Within ωB97M-V//r²SCAN+rVV10, the reaction Hf(NMe2)4 → HfC8H24N4(H)* (in which the surface's O-H bond parts, with what it took from the surface in brackets; Hf(NMe2)4 = tetrakis(dimethylamido)hafnium) at a full inhibitor layer of butylamine (bound by BuNH2 + OH* → C4H10N* + H2O; 4.2 per nm²), less one molecule per cell, on amorphous HfO2 film surface with an areal OH density of 6.7/nm² (1.19 nm² cell) (remark: not checked against measurements; one patch of a glass that a learned potential made; the top may be a constrained point on the way into the layer) is found to have a transition-state energy (relative to the separated reactants) of -0.47 eV and a shift of the transition-state energy by the inhibitor (inhibited less uninhibited surface, each at its best site) of 2.17 eV. Mg6 cluster adsorbed on the bare (100) surface of distorted cubic TaN (lowest flat-lying form) was studied in DFT-PBEsol (remark: a soft, vacancy-free slab, unlike the real crystal), where its shortest Mg-Mg distance within the cluster equals 3.05 Å, its shortest distance to a surface N atom equals 2.16 Å, its net Hirshfeld spin moment on the cluster equals 0.0 μB and its adhesion energy against the free cluster frozen in this shape (positive if bound) equals 9.15 eV. the reaction SiOCl(OH)(g) + e⁻ → SiO(OH)⁺(g) + Cl⁻(g) + e⁻ was studied in CCSD(T)//ωB97X-D3(BJ) (remark: not checked against measurements), where its thermochemical threshold energy at 0 K equals 10.05 eV. Within PBE0-D3(BJ)//ωB97X-D3(BJ), the gas-phase ion-pair formation e⁻ + Se(OH)(OiPr) → Se(OiPr)⁺ + OH⁻ + e⁻ (remark: not checked against measurements) is found to have a thermochemical threshold energy at 0 K of 9.52 eV. Within PBEsol ΔSCF on r²SCAN+rVV10 geometries, a Ti atom (bonded to 4 N, and to O of the surface) of intact adsorbed Ti(NMe2)4 on pristine surface of amorphous InGaZnO4 (coverage 0.86 per nm²) (remark: not checked against measurements; one small patch, and a learned potential made the glass; at best metastable, as a reacted form is lower; less sure for a transition metal in a compound) is found to have a core-level Ti 2p3/2 binding-energy shift (relative to Ti bonded to 4 N in gaseous Ti(NMe2)4) of 1.43 eV. The etch step (*O)3SiF + CF4(g) → (*O)2SiF2 + *OCF3 (CF4 breaking the Si-O back bond) on amorphous SiO2 with 4.1 OH per nm² (at the Si that starts bonded to F at 1.56, O at 1.61, O at 1.62 and O at 1.63 Å, whose 1.63 Å bond breaks, 1.45 nm² cell) was studied in HSE06-D3(BJ)//r²SCAN+rVV10 (remark: r2SCAN+rVV10 missed its lab check on barriers; one patch of a glass that a learned potential made; one site of one small amorphous model; the surface is metastable, as it has a lower form), where its activation barrier (from the adsorbed state) equals 3.29 eV, its transition-state energy (relative to the separated reactants) equals 2.79 eV, its reverse barrier equals 4.39 eV and its overall barrier (largest rise from any state to a later one) equals 3.29 eV. gaseous GeH2(NCMe) (name: (acetonitrile)dihydridogermanium) was studied in r²SCAN-D4//ωB97X-D3(BJ) (remark: not checked against measurements), where its vertical ionization energy equals 7.65 eV, its adiabatic ionization energy equals 7.00 eV, its adiabatic electron affinity (the anion is in loosely held pieces) equals 0.97 eV and its anion vertical detachment energy (the anion is in loosely held pieces) equals 1.78 eV. Within r²SCAN+rVV10, an N atom (in C3H8N; bonded to 2 C, and to Zr of the surface) of the adsorbed product of the step Hf(NEtMe)4 → Hf(NEtMe)3* + NEtMe* on clean monoclinic ZrO2(-111) slab (coverage 0.75 per nm²) (remark: the product may have lower forms) is found to have a shortest bond length N-C of 1.44 Å, a longest bond length N-C of 1.45 Å, a bond length N-Zr (to the surface) of 2.06 Å and a height above the adsorbate-free surface's top heavy atom of 1.3 Å.